single Cu adatom at an A step (with a square microfacet) of Ir(111) by r²SCAN+rVV10 -> energy change for attachment to the step from the lower terrace, relative to the terrace site -0.995 eV
Ag/Ag(111), single adatom at an A-type step by r²SCAN+rVV10 -> energy change for attachment to the step from the lower terrace, relative to the terrace site -0.558 eV
single Co atom adsorbed at the B step edge (triangular microfacet) of Cu(111) by RPBE -> energy change for attachment to the step from the lower terrace, relative to the terrace site -0.632 eV
a single Mo adatom at a close-packed step, with In in every second site of its edge, of Mo(110) by RPBE (remark: the adatom is metastable, as it's lower once it enters or rearranges the surface; the added element's arrangement is assumed) -> energy change for attachment to the step from the lower terrace, relative to the terrace site -0.516 eV
single Ru adatom at an A step (with a square microfacet) of Rh(111) by r²SCAN+rVV10 (remark: functionals disagree on its spin; the slab's magnetism may be an artefact) -> energy change for attachment to the step from the lower terrace, relative to the terrace site -1.221 eV
a single Au adatom at an A step (with a square microfacet) of Al(111) by r²SCAN+rVV10 -> energy change for attachment to the step from the lower terrace, relative to the terrace site -0.860 eV
single Ru adatom at an A step (with a square microfacet) of fcc Co(111) by RPBE -> energy change for attachment to the step from the lower terrace, relative to the terrace site -0.747 eV
isolated ruthenium adatom at a B step on Ru(0001) by r²SCAN+rVV10 (remark: the program warned about an electronic state; functionals disagree on its spin; the slab's magnetism may be an artefact) -> energy change for attachment to the step from the lower terrace, relative to the terrace site -0.683 eV